Within r2SCAN+D3(BJ), a neutral vacant Li site (Va_Li) (11-fold site) in rhombohedral Li2Si [R-3m, No. 166] (24 atoms/cell) is found to have a D(E) averaged from about 0.4 eV below to about 0.4 eV above E_F of 0.172 states/eV per atom.
Within GGA-PBEsol, a Sb-on-Ru substitution (Sb_Ru) in rutile-type RuO2 (1/8 substitution) is found to have a D(E) averaged from about 0.4 eV below to about 0.4 eV above E_F of 0.606 states/eV per atom.
Within r2SCAN meta-GGA, a neutral vacant Hf site (Va_Hf) (site 2 of 3) in monoclinic Hf2CN [C2/m, No. 12] (24 atoms/cell) is found to have a D(E) averaged from about 0.4 eV below to about 0.4 eV above E_F of 0.269 states/eV per atom.
Within r2SCAN meta-GGA, A15 Ti3Hg [Pm-3n, No. 223] is found to have a D(E) averaged from about 0.4 eV below to about 0.4 eV above E_F of 0.976 states/eV per atom.
Within rev-vdW-DF2, neutral antisite Mo on the Nb sublattice (Mo_Nb) in orthorhombic TaNb2MoAl12 [Pmmm, No. 47] (32 atoms/cell) is found to have a D(E) averaged from about 0.4 eV below to about 0.4 eV above E_F of 0.340 states/eV per atom.
A neutral interstitial N atom (N_i) in hexagonal LiC6 [P6/mmm, No. 191] (42 atoms/cell) was studied in r2SCAN meta-GGA (remark: doubtful), where its D(E) averaged from about 0.4 eV below to about 0.4 eV above E_F equals 0.167 states/eV per atom.
trigonal La2MgIn9 [P-3m1, No. 164] was studied in r2SCAN meta-GGA, where its D(E) averaged from about 0.4 eV below to about 0.4 eV above E_F equals 0.459 states/eV per atom, its highest zone-center phonon frequency of the computed cell equals 154.0 1/cm and its energy of mixing ΔE_mix (reference states: LaIn3 and MgIn3, both in space group Pm-3m) equals 30.59 meV per atom.
A Ni-on-Pt substitution (Ni_Pt) in rhombohedral Ru2Pt [R32, No. 155] (x_Ni = 25%) was studied in GGA-PBEsol, where its D(E) averaged from about 0.4 eV below to about 0.4 eV above E_F equals 1.103 states/eV per atom.